Calculated properties

The etch step (*Ge)2(*SiH)Ge• + CCl4(g) → (*Ge)2(*SiH)GeCl + CCl3(g) (the dangling bond taking Cl from CCl4) on (100)-oriented Si0.5Ge0.5 with a 2×1 surface whose dimer atoms each carry one H (lateral cell size: 1.22 nm²) was studied in r2SCAN+rVV10 (remark: one random arrangement of the alloy), where its Ge-Cl distance at the transition state (a bond that the reaction forms) equals 2.74 Å and its chlorine–carbon separation in the transition state for the bond that breaks equals 1.91 Å.